DFT results

Formula  Symmetry  System  Theory  Remark  Result
unsupported 6-cation-layer (100) slab cleaved from ferroelectric o-ZrO₂ (Pca21)  -  polar axis c, 1×2 cell, bare, doped with 1 Ce for Zr per 51 Å² cell, dopants in the middle layers  one-shot HSE06 on r2SCAN+rVV10 orbitals and geometries  not checked against measurements; the doped film is only metastable  energy of solution per Ce ion, fluorite CeO₂ taken up, monoclinic ZrO₂ given off 0.463 eV per Ce
otherwise clean InAs(110)  -  reaction In(CH3)2* → InCH3* + CH3(g) (desorption of a radical) at a surface As atom, 1.57 nm² cell  r2SCAN+rVV10  -  length of the In-C bond to be cleaved, before cleavage 2.17 angstrom
substitutional chlorine impurity (Cl_O) in amorphous In-Ga-Zn-O of composition In:Ga:Zn = 1:4:1  -  at an O site originally bonded to Zn at 1.96 Å, Zn at 1.98 Å, Ga at 2.02 Å, In at 2.17 Å  HSE06 (relaxed in HSE06)  a learned potential made the glass; not checked against measurements; one site in one model  Fermi level, counted upwards from the conduction band minimum, at which the ion takes two electrons and parts into a neutral O vacancy and a distant ion (charge +1) 0.35 eV
HfSiO₄ in non-crystalline form  -  reaction Si-O + HBr → Si-Br + H-O of one molecule with one Si-O bond, at one 1.61 Å bond picked for a low transition state, with the attacked Si bonded to 4 O, and the leaving O to 1 Si and 1 Hf at an angle of 109° to the bond, in the product  r2SCAN+rVV10  a learned potential made the glass; other bonds change too; the attacked bond doesn't fully break  Si–O distance for the scissile bond (attacked to departing atom) 1.79 angstrom; internuclear distance r between the attacked silicon and the bromine of the attacking molecule 2.33 angstrom; separation between the incoming molecule's Br and the transferred H 3.20 angstrom; distance between the leaving-group oxygen and the transferring hydrogen 0.98 angstrom
aqueous oxidation of the Si-P bond of SiH2(OH)-PH2 (a cluster model of phosphorus-doped silicon) by H2O2  -  3 further explicit waters, etchant at 1 mol/L, multistep oxidation  PBE0-D3(BJ)/SMD//B3LYP-D4  this method missed its lab check; in ωB97M-V/SMD it lies below a neighboring minimum, so is no barrier from that side  Gibbs energy ΔG at 25 °C of transition state 2 (2 hydrogen transfers) referenced to infinitely separated reactants 69.4 kJ mol⁻¹
Ta₂N (ditantalum nitride)  P-31m, no. 162  migration of the Mg interstitial  DFT-r2SCAN  not checked against measurements  migration barrier within the (001) plane 1.16 eV; migration barrier in all three dimensions 1.20 eV; solution energy at the highest saddle point, relative to bulk Mg 9.37 eV
diamond(100)-2×1, clean, symmetric-dimer model  -  C atom (bonded to H, N and C, and to C of the surface) of intact adsorbed pyridine, coverage 0.99 per nm²  HSE06 ΔSCF on r2SCAN+rVV10 geometries  not checked against measurements  core-level C 1s binding-energy shift relative to C bonded to H, N and C in gaseous pyridine -0.40 eV
HfO₂(-111) (monoclinic, hydroxylated, 2.3 terminal OH nm⁻² + 2.3 bridging OH nm⁻²)  -  Sn atom (in C6H18N3Sn; bonded to 3 N, and to 2 O of the surface) of the adsorbed product of the step O-H* + Sn(NMe2)4 → O-Sn(NMe2)3* + HNMe2, coverage 0.76 per nm²  PBEsol ΔSCF on r2SCAN+rVV10 geometries  its lab check passed, but had no case like this; its calibration, in a metal, may not carry over; the product may have lower forms  EB(Sn 3d5/2) (adsorbate-free surface E_vac = 0, calibrated to one experimental line) 491.16 eV
c-boron phosphide  -  Niᵢ, charge +1, 1 unpaired electron  r2SCAN + T-matrix  not checked against measurements; leaves out scattering by the defect's spin or reorientation; sensitive to a small gap between the defect's levels  frequency of the lowest phonon-scattering resonance, sharp or broad, determined from scattering phase shifts 3.2 THz
the reaction CH3C(CH)NH2* → CH3C(C)NH2* + H* on Co/Si-terminated CoSi2(110)  -  -  harmonic transition-state theory on RPBE//rev-vdW-DF2  -  log₁₀ of the forward rate constant kf (s⁻¹) at 200 °C 4.5; log₁₀ of the forward rate constant kf (s⁻¹) at 300 °C 6.4; log₁₀ of the forward rate constant kf (s⁻¹) at 400 °C 7.8; 300 °C reverse rate constant per site at unit coverages, log10(k/s⁻¹) 5.9
added Ga atom in a-LaAlO₃  -  Fermi level at mid-gap  r2SCAN+rVV10 on r2SCAN geometries  not checked against measurements; a learned potential made the glass  stable charge state q 3 e
a single Cr adatom at a close-packed step of Ir(100)  -  -  DFT-PBEsol  the same calculation in r2SCAN+rVV10 missed its lab check on barriers  diffusion barrier for hops on the terrace above the step 0.889 eV; edge-diffusion activation barrier at the lower step edge (hop mechanism) 0.781 eV; push-out barrier for step descent, from the upper edge 1.264 eV; step-edge (Ehrlich–Schwoebel) barrier for interlayer exchange, descent saddle minus terrace saddle 0.490 eV